r2SCAN run on Sr2MgZn2Sn2(PO4)4 (space group P1), 119Sn Mössbauer spectrum finished: mean IS (vs. CaSnO3 or SnO2) = 2.77 mm/s
r2SCAN run on monoclinic Sr3Ag2Sn7 (space group P2/m, monoclinic), 119Sn Mössbauer resonance finished: mean IS (vs. CaSnO3 or SnO2) = 2.34 mm/s
r2SCAN run on Y2Ni3CuSn4 (space group P-4m2), 119Sn Mössbauer spectrum finished: mean IS (vs. CaSnO3 or SnO2) = 1.62 mm/s
r2SCAN run on monoclinic Mg2PdSn2 (space group C2/m, monoclinic), 119Sn Mössbauer resonance finished: mean IS (vs. CaSnO3 or SnO2) = 1.91 mm/s
r2SCAN run on tetragonal Ba2NiPd3Sn4 (space group P-4m2, tetragonal), 119Sn Mössbauer resonance finished: mean IS (vs. CaSnO3 or SnO2) = 1.94 mm/s
r2SCAN run on orthorhombic ScHfSn4 (space group Amm2, orthorhombic), 119Sn Mössbauer resonance finished: mean IS (vs. CaSnO3 or SnO2) = 2.06 mm/s
r2SCAN run on orthorhombic Ba2NiSn3 (space group Fmmm, orthorhombic), 119Sn Mössbauer resonance finished: mean IS (vs. CaSnO3 or SnO2) = 2.02 mm/s
r2SCAN run on YMnSn2 (space group Pbam), 119Sn Mössbauer spectrum finished: mean IS (vs. CaSnO3 or SnO2) = 1.97 mm/s
r2SCAN run on orthorhombic BaSrCu2Sn4 (space group Amm2, orthorhombic), 119Sn Mössbauer resonance finished: mean IS (vs. CaSnO3 or SnO2) = 2.03 mm/s
r2SCAN run on monoclinic Sr4Sn5Ge2 (space group P2/m, monoclinic), 119Sn Mössbauer resonance finished: mean IS (vs. CaSnO3 or SnO2) = 2.31 mm/s
r2SCAN run on triclinic Na8Sn4O11 (space group P1, triclinic), 119Sn Mössbauer resonance finished: mean IS (vs. CaSnO3 or SnO2) = 0.60 mm/s
r2SCAN run on monoclinic La3Ru2Sn3 (space group C2/m, monoclinic), 119Sn Mössbauer resonance finished: mean IS (vs. CaSnO3 or SnO2) = 1.95 mm/s